DFT results

rigid-ion Morse (force field) predicts that BaSrSnO4 (space group Cmcm, #63) has a minimum optical phonon frequency ω_min at the Γ point (imaginary modes negative) of 79.62 cm^-1.

hybrid DFT (HSE06) predicts that Sr2RuAlO6 (space group Fm-3m) (+1% biaxial strain in the (001) plane) (remark: not the ground state; without LO-TO splitting) has a highest optical phonon frequency at Γ of 829 cm^-1.

PBEsol+D3(BJ) gives LaCuAl2Ga (space group I4mm) (+1.5% biaxial strain in the (001) plane) a V/N of 18.6 Å3/atom.

DFT (PBEsol) predicts that RuIr2Cu (space group P4/mmm, #123) has an elastic Debye temperature θD of 441.1 K.